With detailed balance with unit sticking on r2SCAN+rVV10//rev-vdW-DF2, we obtain for NH3 adsorbed on Ni-terminated δ-Ni2Si(100) (axes b < a < c) (remark: the same calculation in rev-vdW-DF2 missed its lab check on binding energies) a log10 of the desorption rate constant in s⁻¹ (200 °C) of 1.6, a log10 of the desorption rate constant in s⁻¹ (300 °C) of 3.9 and a log10 of the desorption rate constant in s⁻¹ (400 °C) of 5.5.
Calculations on a Zn atom (neighbours O at 1.94, 2.06 and 2.17 Å; H at 1.61 Å; nearest metal Zn at 2.89 Å; 1.61 Å from the defect) at an O vacancy holding two H (charge 0; as two H on metals; the missing O was bonded to 2 Ga and 2 Zn; nearest metals Ga at 1.8 Å, Zn at 2.1 Å, Ga at 2.7 Å, Zn at 2.7 Å and Zn at 3.6 Å) in amorphous InGaZnO4 with a low mass density of 5.24 g cm⁻³ with r2SCAN (remark: such values missed their lab check; a learned potential made the glass; includes a lasting rearrangement of the glass) yield a quadrupole coupling C_Q of ⁶⁷Zn of 25.1 MHz and a field-gradient asymmetry η of 0.75.
Calculations on *CH2CHCHCH2 → *CH2CHCHCH + *H over Rh(111) with RPBE//rev-vdW-DF2 (remark: not checked against measurements) yield a reaction energy (each species adsorbed separately) of 0.05 eV.
Calculations on polar orthorhombic (Pca21) ZrO2 with Te on 3.12% of the cation sites (stress-free, one quasi-random Zr31TeO64 cell, uniform polarization reversal with oxygen crossing the cation planes, through Pbcm) with LDA (remark: not checked against measurements) yield a switching barrier of 137.7 meV per formula unit, an energy of the reversed state relative to the start, with the dopants left in place of 0.0 meV per formula unit and a spontaneous polarization (half the charge switched along c) of 67.7 μC/cm².